Computed values

substitutional Al on a Si site at the C54 TiSi2(001)/N-terminated wurtzite AlN(000-1) coincidence interface, one solute atom per 0.79 nm², matched at 4:9 surface cells, rotated by 0.1°, AlN strained by 2.5% and 1.9%, with a the shortest axis and c the longest by PBEsol (remark: not checked against measurements; an idealized interface, with no sites tried inside the AlN) -> segregation energy from a substitutional site in bulk TiSi2 (negative if bound) (most stable site) -0.86 eV
Ru in place of Si at the coincidence-lattice heterointerface of C54 TiSi2(001) and Ti-terminated TiN(111), substituting on the most compressed Si site, one solute atom per 1.38 nm², matched at 7:19 surface cells, rotated by 4.2°, TiN strained by -3.1% and -3.6%, with a the shortest axis and c the longest by r2SCAN (remark: not checked against measurements; an idealized interface, with no sites tried inside the TiN; may depend strongly on the coverage; the host has moments that may be an artifact; the interface was relaxed in a higher electronic state) -> segregation energy from a substitutional site in bulk TiSi2 (negative if bound) -0.52 eV